Calculated properties

r²SCAN+rVV10 gives atomic H adsorbed on Si(111), with one H on each top Si atom (0.87 adsorbates per nm²) (remark: at best metastable, as a reacted form is lower in r2SCAN+rVV10; a bond of the surface opens) a shift in the local vacuum level above the surface upon adsorption of 0.04 eV and an absolute net spin population of the adsorbate from Hirshfeld analysis of 0.04 μ_B.